Simulation summary

At the PBEsol level, NbCo3Si2 [P4/mmm] shows a net magnetic moment μ of 0.1 Bohr magnetons per atom.
According to HSEsol, AlGaSe$_{2}$Te [R3m] has a computed minimum direct band gap of 0.681 eV.